We ran rVV10 on a two-dimensional structure of ordered Hf0.5Ti0.5VSe4 [C2/m, No. 12] (2 layers) and found that its net magnetization is 0.19 μB per atom.

We ran HSE on RuCo2Ni2 [C2/m, No. 12] and found that its net magnetization is 1.43 μB per atom.

We ran GGA-PBEsol on a (100)-oriented film of Mn2AlSi (about 8 Å thick (on the ordered crystal's own axes), with In for the outermost Al) and found that its net magnetization is 1.24 μB per atom.

When Fe5Co3PtNi(110) [P4mm, No. 99] (5.8 Å film) is calculated with GGA-PBEsol, the net magnetization is 2.06 μB per atom.

When MnCo5Ga4(101) [P4/mmm, No. 123] (11.1 Å film) is calculated with r²SCAN (remark: doubtful), the net magnetization is 0.69 μB per atom.

We ran HISS on FePt4Pd(110) [P4/mmm, No. 123] (5.8 Å film) and found that its net magnetization is 0.93 μB per atom.

We ran r²SCAN on the (100) surface of Co3Ni2O8 [C2/m] (13.3 Å film) and found that its net magnetization is 0.39 μB per atom.

We ran HSE on PtNiCu2 [P4mm, No. 99] (remark: doubtful) and found that its net magnetization is 0.32 μB per atom.

When AgCuF3 [Pnma] is calculated with AM05, the net magnetization is 0.01 μB per atom.

We ran HSE on wolframite NiWO4(010) (11.2 Å film) (remark: not the ground state) and found that its net magnetization is 0.33 μB per atom.

We ran DFT-LDA on the (001) surface of ScCr2Te4 [C2/m] (18.4 Å film) and found that its net magnetization is 0.97 μB per atom.

We ran DFT-LDA on TiMnSb [Pnma] (remark: doubtful) and found that its net magnetization is 0.70 μB per atom.

When double perovskite Ca2FeReO6(010) (5.5 Å film) is calculated with vdW-DF2, the net magnetization is 0.30 μB per atom.

We ran HISS on BaVSn2F8(010) [P-1, No. 2] (5.5 Å film) and found that its net magnetization is 0.25 μB per atom.

When Fe2Co2PtNi(10-10) [P-3m1, No. 164] (14.0 Å film) is calculated with HISS (remark: doubtful: the cells may be in different spin or electronic states, so their differences needn't come from the stated change), the net magnetization is 1.94 μB per atom.

When Rh2CoRu5Ni4 [Cm, No. 8] is calculated with SOGGA, the net magnetization is 0.21 μB per atom.